1. Zr2BP (R-3m): r2SCAN crystal density 5.62 g/cm3, energy above the convex hull of competing phases 135 meV/atom, cohesive energy per atom 6.37 eV/atom, total density of states (TDOS) at EF 0.17 per eV per atom
2. Li5SbO5 (C2/m): r2SCAN crystal density 3.69 g/cm3, energy above the convex hull of competing phases -17 meV/atom, cohesive energy per atom 4.28 eV/atom